Crystal	Space group	Functional	Remark	Magnetic moment per atom [μB per atom]
LiAu(OH)₂	Pccm	optB86b-vdW	-	0.00
ZrTi$_2$Ni$_9$	R$\bar{3}$m	r2SCAN meta-GGA	-	0.00
Ag$_3$BiS$_3$	R$\bar{3}$	r²SCAN+D4	-	0.00
Cs$_3$Ru$_2$Cl$_9$	P6$_3$/mmc	r²SCAN+rVV10	-	0.00
La$_2$MgPtO$_6$	P2$_1$/c	r2SCAN meta-GGA	-	0.00
NbBr$_4$F	I4/m	r²SCAN+rVV10	-	0.00
VRuP$_2$	P$\bar{3}$m1	r2SCAN meta-GGA	-	0.00
MnCu	P4/nmm	r²SCAN+rVV10	-	0.03
Y$_4$Rh$_7$Ge$_6$	C2/m	r2SCAN meta-GGA	-	0.00
CaThF$_6$	P$\bar{6}$m2	r²SCAN0	-	0.00
MoSI	C2/m	r²SCAN+rVV10	-	0.00
Cs2KLaF6	I4/m	r2SCAN meta-GGA	-	0.00
CaHg$_2$CdF$_6$	P4/nmm	DFT (PBEsol)	-	0.00
CsMn2AsPo	C2/m	r²SCAN+rVV10	-	0.00
La$_4$Mg$_4$Pb$_5$	I4/mmm	r2SCAN meta-GGA	-	0.00
LiCuSbO$_4$	Imma	r2SCAN meta-GGA	the magnetic order is undecided	0.14
Mg$_3$Nb$_6$O$_{11}$	P$\bar{3}$m1	DFT (PBE)	-	0.00
KFeO$_2$	I$\bar{4}$2d	r²SCAN+U	-	0.00
IrPtBe$_2$	Fm$\bar{3}$m	DFT (PBE)	-	0.00
MgCoGa$_2$	P2$_1$/c	DFT (PBE)	-	0.00
MgBeH$_4$	Cmcm	r2SCAN meta-GGA	-	0.00
elpasolite Cs$_2$NaLuF$_6$	-	DFT (PBE)	-	0.00
CaMgFeF$_6$	P312	r2SCAN meta-GGA	the magnetic order is undecided	0.44
Sc$_2$ZrAl	I4/mmm	r2SCAN meta-GGA	-	0.00